Simulation summary

Calculations on Ni_i in amorphous Al3O3N (q = +2, midgap Fermi level, mean over the most stable site in each supercell) with HSE06 on r²SCAN geometries (remark: not checked against measurements; a learned potential made the glass; the glass settled further in some cells) yield a solution energy relative to an isolated Ni atom of -2.15 eV.
With optB86b-vdW on r²SCAN geometries, we obtain for a Rh dopant on a Hf site in HfB2 (hafnium diboride) (space group P6/mmm, no. 191) (remark: not checked against measurements; may not be converged with the cell's size) a dissolution energy of Rh with elemental bulk Rh and Hf as reference states of 4.74 eV.